Computed values

monoclinic BaGaAs (C2/m) / r2SCAN+rVV10 / mean Bader charge (Ba): 1.28 e / mean Bader charge (Ga): -0.04 e / mean Bader charge (As): -1.24 e
Hf5VRu4 (P4/mmm) / DFT-r2SCAN / net moment: 0.0 μB/atom